First-principles data

| compound | case | theory | remark | result |
|---|---|---|---|---|
| Si(110) surface with all other surface sites capped by H | reaction SiH2Cl* + H* → SiH2* + HCl(g) (elimination from an adsorbed fragment; the group's Cl leaves with the other site's H, and its Si atom bonds to that site) at two bonded surface atoms (Si-SiH2Cl and Si-H), 1.25 nm² slab cell | transition-state theory on RPBE//r²SCAN+rVV10 | not checked against measurements; a lower path may exist | log10(k/s⁻¹) at 400 °C -6.1; log10(k/s⁻¹) at 600 °C -1.6; log10(k/s⁻¹) at 800 °C 1.2; log10(k/s⁻¹) at 1000 °C 3.1 |
| Si0.5Ge0.5(100)-(2×1), with one H on each dimer atom | etch step (*Ge)2(*SiH)GeH + HF(g) + H2O(g) → (*Ge)2(*SiH)GeF + H2(g) + H2O(g) (HF replacing H, with H2O as the proton's relay), 1.22 nm² cell | transition-state theory on ωB97M-V//r²SCAN+rVV10 | r2SCAN+rVV10 missed its lab check on barriers; one random arrangement of the alloy | log10(k/s⁻¹) from the adsorbed state at 25 °C -16.7; log10(k/s⁻¹) from the adsorbed state at 250 °C -4.2; log10(k/s⁻¹) from the adsorbed state at 600 °C 2.5 |
| α-cristobalite SiO2(101) with 4.9 single silanols per nm² | reaction O-H* + NbF5 → O-NbF4* + HF (first ligand exchange), 1.63 nm² cell | transition-state theory on RPBE//r²SCAN+rVV10 | r2SCAN+rVV10 missed its lab check on barriers; the products lie above the transition state | log10(k/s⁻¹) from the adsorbed state at 400 °C 6.0 |
| otherwise clean Si(001)-2×1 in which one C atom sits in the nearest like top site that has no bond to the site | reaction SiH2* → SiH* + H* (decomposition of an adsorbed fragment; the group's H moves to a surface Si atom that is two bonds from its site) bridging the two atoms of one dimer (Si and Si), 2.36 nm² slab cell | transition-state theory on HSE06-D3(BJ)//r²SCAN+rVV10 | r2SCAN+rVV10 missed its lab check on barriers; the path was followed in a higher electronic state | log10(k/s⁻¹) at 400 °C 4.3; log10(k/s⁻¹) at 600 °C 6.3; log10(k/s⁻¹) at 800 °C 7.5; log10(k/s⁻¹) at 1000 °C 8.4 |